Simulation summary

* Zr2SnGeO8 in I-42m: mBJ hole effective mass mh* harmonically averaged over directions 2.362 mₑ
* Ga₂Al₄P₃Sb₃ in Pm: DFT (PBEsol) hole effective mass mh* harmonically averaged over directions 0.191 mₑ, VRH shear modulus G 36.51 GPa, aggregate Young's modulus Y (VRH) 92.40 GPa, maximum zone-centre phonon frequency ω_max of the modelled cell 413.5 cm^-1, Poisson's ratio (Hill) 0.266, hardness (Vickers, empirical estimate) 5.513 GPa
* InAlGa₂O₆ in R3: DFT (PBE) (remark: doubtful) hole effective mass mh* harmonically averaged over directions 1.628 mₑ
* HfZrPbSiO₈ in I4̄m2: mBJ (remark: doubtful) hole effective mass mh* harmonically averaged over directions 1.671 mₑ
* beta-zirconium nitride chloride, freestanding sheet, 1 layer thick: r2SCAN meta-GGA hole effective mass mh* harmonically averaged over directions 2.212 mₑ
* HfZrGeTiO₈ in P2: DFT (PBE) (remark: doubtful) hole effective mass mh* harmonically averaged over directions 2.321 mₑ
* MgCdZn₄O₆ in Cm: r2SCAN meta-GGA hole effective mass mh* harmonically averaged over directions 0.674 mₑ
* ScAlN2 in Cm: r2SCAN meta-GGA hole effective mass mh* harmonically averaged over directions 0.486 mₑ
* SiGe₃C₂O₂S₂ in P1: DFT-LDA (remark: doubtful) hole effective mass mh* harmonically averaged over directions 1.860 mₑ
* Ba₂BiNbO₆ in I4/m: DFT (PBEsol) hole effective mass mh* harmonically averaged over directions 0.393 mₑ
* Mg₂Zn₂SnSiO₈ in Imm2: AM05 (remark: doubtful) hole effective mass mh* harmonically averaged over directions 2.117 mₑ
* Zr3GeO8 in P2/m: DFT (PBEsol) hole effective mass mh* harmonically averaged over directions 1.918 mₑ